Calculations on TiNaO<sub>2</sub> in #160 with DFT (r2SCAN) yield a near-Fermi-level density of states (DOS, window half-width ≈ 0.4 eV) of 0.482 states/eV per atom.

With DFT (PBEsol), we obtain for fcc iridium a near-Fermi-level density of states (DOS, window half-width ≈ 0.4 eV) of 0.928 states/eV per atom.

With DFT (PBE), we obtain for an Al<sub>Ru</sub><sup>0</sup> center in B2 ruthenium monoaluminide in #221 (calculated in a cell of 32 atoms) a near-Fermi-level density of states (DOS, window half-width ≈ 0.4 eV) of 0.635 states/eV per atom.

With DFT (r2SCAN), we obtain for WNbS<sub>2</sub>Se<sub>2</sub> in #187 (remark: doubtful) a near-Fermi-level density of states (DOS, window half-width ≈ 0.4 eV) of 0.361 states/eV per atom.

With DFT (r2SCAN), we obtain for a Sn<sub>Ge</sub><sup>0</sup> center (next to 4 Si) in SnGe<sub>5</sub>Si<sub>2</sub> in #156 (calculated in a cell of 32 atoms) a near-Fermi-level density of states (DOS, window half-width ≈ 0.4 eV) of 0.062 states/eV per atom.

Calculations on NbTaC in #156 with DFT (PBE) yield a near-Fermi-level density of states (DOS, window half-width ≈ 0.4 eV) of 0.365 states/eV per atom.

Calculations on Hf2CN in P4/mmm with DFT (PBEsol) yield a near-Fermi-level density of states (DOS, window half-width ≈ 0.4 eV) of 0.214 states/eV per atom.

Calculations on Ga<sub>5</sub>Ba in #191 with DFT (PBEsol) (remark: doubtful) yield a near-Fermi-level density of states (DOS, window half-width ≈ 0.4 eV) of 0.442 states/eV per atom.